Computed values

At the RPBE level, the Sc4Ir3Hg2(001) surface [I4/mmm] (remark: on (001), nearest to Hg) shows a barrier to splitting gaseous H2 in RPBE of 1.83 eV. At the DFT-r2SCAN level, La12Ru36Si23C [P-6m2] shows a density of 8.33 g/cm³, an energy above competing phases of 108 meV/atom, a cohesive energy of 6.06 eV/atom and a states at Fermi level of 0.36 per eV per atom. According to DFT-HSE06, Ti5O(AsO4)6 [R-3] has a volume of 16.1 Å³ per atom. According to DFT-HSE06, Mg3Zn12AlOF31 [Cm] has a calculated band gap of 4.88 eV. At the DFT-r2SCAN level, Nd7ThRu8O24 [Pm] (remark: 4f moments left out; the magnetic order is undecided) shows a net moment of 0.00 μB per atom. At the DFT-PBEsol level, In2W3O12 [P213] shows a net moment of 0.00 μB per atom. At the r2SCAN+U level, Hf2TiO6 [Pbcn] shows a volume of 11.5 Å³ per atom. According to DFT-HSE06, Cu2BeSiSe2S2 [Pc] has a volume of 18.3 Å³ per atom. At the DFT-r2SCAN level, InZrF7 [P21/c] shows an energy of formation of -3.48 eV per atom. According to DFT-r2SCAN, Hf7WC8 [Fm-3m] has a net moment of 0.00 μB per atom. At the DFT-r2SCAN level, Ni5As4Te2 [P-3m1] shows a net moment of 0.00 μB per atom. According to DFT-r2SCAN, Ru7IrB16 [Pmm2] has a bulk modulus of 297 GPa.